Computed values

cinnabar-type mercuric telluride by HSE06+D3 → magnetic moment per atom 0.00 μ_B/atom
1T-hafnium ditelluride (P3̄m1, trigonal) by r²SCAN+rVV10 → magnetic moment per atom 0.00 μ_B/atom
tungsten semicarbide (P4/nmm, tetragonal) by revTPSS → magnetic moment per atom 0.00 μ_B/atom
Ti₄AlC₃ (P6₃/mmc, hexagonal) by DFT (r2SCAN) → magnetic moment per atom 0.00 μ_B/atom
Cs6Ag3Ta2SbTe12 (Cc) by r²SCAN+rVV10 → magnetic moment per atom 0.00 μ_B/atom
PbCdZn₄BeIn₈Se₂₀ (P1, triclinic) by r²SCAN+rVV10 → magnetic moment per atom 0.00 μ_B/atom
Ti₄C₃Bi (P2₁/m, monoclinic) by DFT (r2SCAN) (remark: the magnetic order is undecided) → magnetic moment per atom 0.00 μ_B/atom
HfVP (Pnma) by DFT (r2SCAN) → magnetic moment per atom 0.00 μ_B/atom